crystal	space group	case	method	remark	result
arsenic(II) sulfide	C2/m, No. 12	Sb-for-S substitution (SbS), 1 in 24	optPBE-vdW	-	density of states within about 0.4 eV of the Fermi level 0.101 states/eV per atom
barium gold zinc silicide BaAuZn2Si	I4mm, No. 107	-	DFT-HSE06	-	density of states within about 0.4 eV of the Fermi level 0.315 states/eV per atom
intermetallic Fe2Pt4Ni3	C2/m, No. 12	neutral Fe on the Ni site (FeNi) (next to 4 Fe and 8 Pt), 36-atom cell	DFT-HSE06	-	density of states within about 0.4 eV of the Fermi level 0.314 states/eV per atom; spin polarisation near the Fermi level -33.68 %; net spin moment of the cell 46.28 μB; largest spin moment on one atom 3.646 μB
titanium indium tin carbide Ti4InSnC2	P-6m2, No. 187	-	DFT-HSE06	-	density of states within about 0.4 eV of the Fermi level 0.314 states/eV per atom
YAsTe	P4/nmm, No. 129	neutral missing Te atom (VTe), 48-atom cell	DFT-HSE06	-	density of states within about 0.4 eV of the Fermi level 0.161 states/eV per atom
molybdenum silicide Mo2Si	I4/mcm, No. 140	neutral missing Mo atom (VMo), 24-atom cell	DFT-HSE06	-	density of states within about 0.4 eV of the Fermi level 0.485 states/eV per atom
intermetallic YCo2Ga2	Cmme, No. 67	-	vdW-DF-cx	-	density of states within about 0.4 eV of the Fermi level 0.746 states/eV per atom
strontium platinum silicide SrPt3Si2	P63/mmc, No. 194	Au-for-Pt substitution (AuPt) (7-fold site), 1 in 18	rev-vdW-DF2	doubtful	density of states within about 0.4 eV of the Fermi level 0.388 states/eV per atom
scandium telluride Sc8Te	P-62m, No. 189	neutral B interstitial defect (B_i), 27-atom cell	r2SCAN+D3(BJ)-ATM+SOC	-	density of states within about 0.4 eV of the Fermi level 1.033 states/eV per atom
intermetallic Ba2Pd3Ga4Sn	C222, No. 21	neutral missing Ga atom (VGa) (site 1 of 3), 30-atom cell	DFT-r2SCAN	-	density of states within about 0.4 eV of the Fermi level 0.487 states/eV per atom
Ni3GeS4	I-42m	Al substituting for Ni (site 1 of 2), 1 in 12	DFT-r2SCAN	-	density of states within about 0.4 eV of the Fermi level 0.683 states/eV per atom
intermetallic La5Ag2In	I4/mcm, No. 140	neutral missing In atom (VIn), 32-atom cell	r2SCAN+SOC	-	density of states within about 0.4 eV of the Fermi level 1.222 states/eV per atom
intermetallic Co3GaAl3	R-3m, No. 166	Pb-for-Ga substitution (PbGa), 1 in 4	DFT-PBEsol	-	density of states within about 0.4 eV of the Fermi level 0.560 states/eV per atom; spin polarisation near the Fermi level 2.96 %; net spin moment of the cell 3.084 μB; largest spin moment on one atom 0.334 μB
Mn3Fe3Ge2	P-6m2	Al substituting for Ge (site 1 of 2), 1 in 6	r2SCAN+rVV10	-	density of states within about 0.4 eV of the Fermi level 0.708 states/eV per atom; spin polarisation near the Fermi level -36.34 %; net spin moment of the cell 53.18 μB; largest spin moment on one atom 3.421 μB
intermetallic Ta2RuAl3	P63/mmc, No. 194	neutral Ta on the Ru site (TaRu), 36-atom cell	MS1	-	density of states within about 0.4 eV of the Fermi level 0.638 states/eV per atom
Bi2Te3-type indium sesquitelluride	R-3m, No. 166	Ta-for-In substitution (TaIn), 1 in 14	r2SCAN+rVV10	-	density of states within about 0.4 eV of the Fermi level 0.220 states/eV per atom
gold copper aluminum sulfide AuCu2AlS4	I-42m, No. 121	-	DFT-r2SCAN	-	density of states within about 0.4 eV of the Fermi level 0.597 states/eV per atom
NiAs-type SnIr	-	-	DFT-HSE06	-	density of states within about 0.4 eV of the Fermi level 0.313 states/eV per atom
Au8MgIn15	F-43m	-	DFT-HSE06	doubtful	density of states within about 0.4 eV of the Fermi level 0.270 states/eV per atom
calcium cobalt arsenide CaCo2As2	Cmme, No. 67	Na-for-Ca substitution (NaCa), 1 in 6	DFT-r2SCAN	-	density of states within about 0.4 eV of the Fermi level 0.641 states/eV per atom; spin polarisation near the Fermi level -7.37 %; net spin moment of the cell 4.837 μB; largest spin moment on one atom 1.004 μB
copper cobalt telluride CuCo2Te4	I41/amd, No. 141	Sb-for-Te substitution (SbTe), 1 in 16	vdW-DF-cx	-	density of states within about 0.4 eV of the Fermi level 0.481 states/eV per atom
intermetallic Ru3Ir2Co	P-3m1, No. 164	-	DFT-PBEsol	-	density of states within about 0.4 eV of the Fermi level 1.082 states/eV per atom; spin polarisation near the Fermi level -5.48 %; shear modulus (Hill average) 215.9 GPa; Young's modulus (Hill average) 532.3 GPa; elastic constant C11 669.5 GPa; elastic constant C12 194.4 GPa
intermetallic TaPt9Cu2	P4/mmm, No. 123	-	HSE12	-	density of states within about 0.4 eV of the Fermi level 0.576 states/eV per atom
barium ruthenium bismuth oxide Ba3Ru2BiO9	P-3m1, No. 164	-	HSEsol	-	density of states within about 0.4 eV of the Fermi level 0.443 states/eV per atom